Simulation summary

Within r²SCAN, an O atom (bonded to 2 In and 2 Zn; 3.86 Å from the defect) at interstitial H (charge +1; as a hydroxyl; nearest metals Zn at 2.3 Å, Zn at 2.3 Å, Zn at 2.6 Å, In at 2.6 Å and In at 2.8 Å) in amorphous In-Zn oxide (In:Zn = 1:1) (remark: such values missed their lab check; a learned potential made the glass) is found to have a ¹⁷O C_Q of -1.93 MHz and a quadrupole asymmetry parameter η of 0.28.
the reaction Hf(CH3O)(MeCp)2(CH3)* + H* → Hf(MeCp)2(CH3)* + CH3OH* on Hf/N-terminated HfN(100) was studied in r²SCAN+rVV10//rev-vdW-DF2 (remark: this method puts whole depositions too far uphill), where its reaction energy for separately adsorbed reactants and products equals 1.89 eV.